In₂AlBN₄ in Pm | PBEsol | electron effective mass 0.20 m_0